Q: What does HSE06-D3(BJ)//r2SCAN+rVV10 give for the etch step (*O)2SiF2 + ClF3(g) → (*O)SiF3 + *OClF2 (ClF3 breaking the Si-O back bond; once the site has reacted with 1 HF) on α-cristobalite SiO2(101) surface with a coverage of 4.9 F/nm² (A_cell = 1.63 nm²) (remark: r2SCAN+rVV10 missed its lab check on barriers; a lower path may exist; other bonds change too)?
A: The Ea,rev is 0.85 eV.

Q: What does rev-vdW-DF2//r2SCAN+rVV10 give for the reaction SiH2(g) → SiH2* (addition to dangling bonds; the Si atom bridges the two sites) at two neighbouring atoms of a step's edge (bare Si and bare Si) on stepped Si(001)-(2×1) with nonrebonded SB steps, H-terminated except at the reaction site (in-plane supercell area 4.73 nm²) (remark: r2SCAN+rVV10 missed its lab check on barriers; a barrierless path may exist; a spin crossing wasn't calculated)?
A: The Ea,rev is 1.30 eV.

Task: estimate the LC-ωPBE result for Si dangling bond back-bonded to two N and one O near the Si4O5N2/Si(001) interface (1.9 Å into the amorphous Si4O5N2 from interface 1, total charge 0, reaction: Si• + NH3 → Si-NH2 + H) (remark: one path at one site in one model; the bonds that change differ from those named; the released atom ends up bonded, not free; not checked against measurements).
Answer: Ea,rev 1.56 eV

Q: What does RPBE give for a Si₂O≡Si• centre near the interface of SiO2 on Si0.75Ge0.25(001) pseudomorphically strained to Si (0.7 Å into the Si0.75Ge0.25 from interface 2, total charge 0, reaction: Si-H + H′2 → Si-H′ + HH′) (remark: one path at one site in one model; the products have a lower arrangement; the same calculation in HSE06 missed its lab check)?
A: The Ea,rev is 1.34 eV and the ΔE_rxn is 0.00 eV.

Task: estimate the RPBE//r2SCAN+rVV10 result for the etch step (*N)3SiF + HCl(g) → (*N)2SiClF + *NH (HCl breaking the Si-N back bond) on amorphous Si3N4 surface with 4.3 F/nm² and 4.3 NH/nm² (reacting Si: initial d(Si-F) = 1.58 Å, d(Si-N) = 1.73, 1.77, 1.80 Å, 1.77 Å bond broken, 1.16 nm² supercell) (remark: r2SCAN+rVV10 missed its lab check on barriers; a higher saddle may lie on the way; its edge-sharing tetrahedra may be unusually reactive; one patch of a glass that a learned potential made; one site of one small amorphous model; the saddle covers only a later part of the step; the saddle covers only part of the step; the surface is metastable, as it has a lower form).
Answer: Ea,rev 0.31 eV

Task: estimate the r2SCAN+rVV10 result for an interfacial Ge dangling bond (Si₂Ge back-bonds) at SiO2 on unstrained Si0.5Ge0.5(001) (0.9 Å into the Si0.5Ge0.5 from interface 1, total charge 0, reaction: Ge• + HF → Ge-F + H) (remark: one path at one site in one model; the released atom ends up bonded, not free; the products have a lower arrangement; not checked against measurements).
Answer: Ea,rev 0.93 eV and ΔE_rxn 0.27 eV

Q: What does r2SCAN+rVV10 give for the reaction Ge2H6(g) → GeH3* + GeH3* (dissociative adsorption; GeH3 goes to the Ge atom and GeH3 to the Si atom) at two neighbouring rebonded atoms at a step's foot (bare Si and bare Ge) on otherwise hydrogen-terminated Si(001) 2x1 surface with rebonded SB-type steps (in-plane supercell area 4.73 nm²) (remark: this method missed its lab check on barriers; other bonds change too; the product isn't quite the equation's)?
A: The Ea,rev is 1.12 eV.

Task: estimate the r²SCAN result for near-interface Si dangling bond (back bonds: 2 Si, 1 O) in SiO2 on Si(001) (1.2 Å into the Si from interface 1, total charge 0, reaction: Si• + H2O → Si-OH + H) (remark: one path at one site in one model; the released atom ends up bonded, not free; an end point may not be fully relaxed; more than one step, with one saddle converged; not checked against measurements).
Answer: Ea,rev 1.29 eV

Task: estimate the r²SCAN result for a regular O atom near the interface of amorphous SiO2 on amorphous InGaZnO4 (4.2 Å into the amorphous InGaZnO4 from interface 1, total charge +1, reaction: O-H → H on another O, sought towards the channel's middle) (remark: one path at one site in one model; not checked against measurements).
Answer: Ea,rev 0.31 eV

Task: estimate the rev-vdW-DF2//r2SCAN+rVV10 result for the etch step *HfF5 + HCl(g) → *HfF5-Cl + H (on 1 F) (HCl splitting its H-Cl bond) on F-terminated m-HfO2(-111) (18.3 F nm⁻²) (1.31 nm² slab cell) (remark: not checked against measurements; other bonds change too; the product isn't quite the equation's; the surface is metastable, as it has a lower form).
Answer: reverse reaction barrier 0.48 eV

Task: estimate the r²SCAN result for a regular O atom near the interface of amorphous HfO2 on amorphous InGaZnO4 (0.8 Å into the amorphous HfO2 from interface 1, total charge +1, reaction: O-H → H on another O, sought towards the channel's middle) (remark: one path at one site in one model; the products have a lower arrangement; not checked against measurements).
Answer: Ea,rev 0.58 eV and ΔE_rxn -0.39 eV

Q: What does HSE06 give for a Si dangling bond (backed by three Si, a centre of the Pb family) near the interface of Si(001)/Si2N2O interface (0.8 Å into the Si from interface 1, total charge 0, reaction: Si-H + HF → Si-F + H2) (remark: one path at one site in one model; an end point may not be fully relaxed; more than one step, with one saddle converged; not checked against measurements)?
A: The Ea,rev is 1.26 eV.